Calculated properties

When (001)-oriented polar orthorhombic Hf₀.₅Zr₀.₅O₂ (space group Pca2_1) between short-circuited oxygen-terminated IrO₂(100) electrodes (8 cation planes thick, ordered alloy, rutile IrO2 strained to fit the film, abrupt single-domain model, polarization counted from cubic fluorite, with 1/2 O removed for each outermost cation at its top interface, polarized toward the top interface) is calculated with LDA on r²SCAN+rVV10 geometries (remark: not checked against measurements; an electrode reconstructed; the film became distorted at an interface), the out-of-plane electric field in the film (negative when opposite to the polarization) is -9.7 MV/cm.